Computed values

Calculations on Mg$_{2}$Y$_{6}$GaSi$_{3}$ (space group I4mm) with r²SCAN (remark: doubtful: the cell and its end members may not have kept one structure) yield a mixing energy relative to MgY$_{3}$Ga$_{2}$ and MgY$_{3}$Si$_{2}$ in the P4/mmm structure of 5.185 meV atom⁻¹.